Computed values

formula	symmetry	theory	remark	magnetic moment [μB per atom]
K3CoF6	Cmmm	r²SCAN+U	-	0.00
potassium copper palladium oxide (KCu3PdO6)	#166	r2SCAN	the magnetic order is undecided	0.18
CaSiF6	#225	PBE0	-	0.00
barium gold nitride (Ba2AuN)	#194	r2SCAN	-	0.00
Zr5ZnIn3 intermetallic	#193	r2SCAN	-	0.00
PrMnCo4 intermetallic	#65	r2SCAN	4f moments left out	1.65
rubidium manganese cobalt hydride (RbMnCoH5)	#74	r2SCAN	-	0.00
chromium rhenium oxide (CrReO4)	#12	PBE	-	0.00